Within r2SCAN shifted to the HSE06 gap with spin–orbit coupling, TlMgGaF6 [Imma] is found to have a na(589 nm) of 1.57, a refractive index at 589 nm for light polarized along b of 1.58 and a refractive index along the c axis at 589 nm of 1.58. Within r2SCAN+U shifted to the HSE06 gap, InMoO₄ [Cmmm, #65] is found to have a na(589 nm) of 2.85, a refractive index at 589 nm for light polarized along b of 2.27 and a refractive index along the c axis at 589 nm of 2.67. Within r2SCAN shifted to the HSE06 gap, RhRuF₆ [P312, #149] is found to have a n⊥c (λ = 589 nm) of 2.37 and a refractive index along the c axis at 589 nm of 2.65. Within r2SCAN+U shifted to the HSE06 gap, MnPd₃O₆ [Cmmm, #65] is found to have a na(589 nm) of 4.22, a refractive index at 589 nm for light polarized along b of 3.79 and a refractive index along the c axis at 589 nm of 3.44. CsRbMoSeS₂ [C2/m, #12] was studied in r2SCAN+rVV10 shifted to the HSE06 gap, where its refractive index at 589 nm for light polarized along b equals 2.02, its refractive index n at 20° from [100] (λ = 589 nm) equals 2.24 and its refractive index (589 nm, 57° from c) equals 3.35. Within r2SCAN shifted to the HSE06 gap, K₇SrBi₂B₁₅O₃₀ [R32, #155] is found to have a n⊥c (λ = 589 nm) of 1.61 and a refractive index along the c axis at 589 nm of 1.62. Within r2SCAN shifted to the HSE06 gap, K₂TeOF₄ [Cmcm, #63] is found to have a na(589 nm) of 1.59, a refractive index at 589 nm for light polarized along b of 1.57 and a refractive index along the c axis at 589 nm of 1.59. Within r2SCAN+rVV10 shifted to the HSE06 gap, Sr2PmPaS6 [P21/c] is found to have a refractive index n at 7° from [100] (λ = 589 nm) of 2.49, a refractive index at 589 nm for light polarized nearly perpendicular to the ab plane of 2.51 and a refractive index at 589 nm for light polarized along b of 2.52.